tetragonal TiZn<sub>2</sub>In [P4/mmm] by anisotropic Eliashberg theory in r2SCAN => superconducting temperature by anisotropic Eliashberg theory in r2SCAN 0.0 K
Ca3Ni7B2 [R-3m] by anisotropic Eliashberg theory in r2SCAN => superconducting temperature by anisotropic Eliashberg theory in r2SCAN 0.0 K
tetragonal Hf<sub>2</sub>NbTe<sub>2</sub> [I4/mmm] by anisotropic Eliashberg theory in r2SCAN => superconducting temperature by anisotropic Eliashberg theory in r2SCAN 0.2 K
gamma-Nb<sub>4</sub>N<sub>3</sub> by anisotropic Eliashberg theory in r2SCAN => superconducting temperature by anisotropic Eliashberg theory in r2SCAN 14.7 K; vs lab value: Nb4N3 (tetragonal, I4/mmm): superconducting temperature 7.2 K